Calculated properties

TiTaZnC, (11-20) film, about 9 Å thick (on the ordered crystal's own axes), with Al for the outermost Ti
functional: HSE12s+SOC
density of states N(E) averaged over approximately EF ± 0.2 eV: 0.364 states/eV per atom

PuTe(110) slab (Fm3̄m), 4.3 Å film
functional: PBEsol+SOC
density of states N(E) averaged over approximately EF ± 0.2 eV: 3.582 states/eV per atom
maximum atom-resolved spin moment: 5.308 Bohr magnetons
maximum absolute m_orb over all atomic sites: 2.517 Bohr magnetons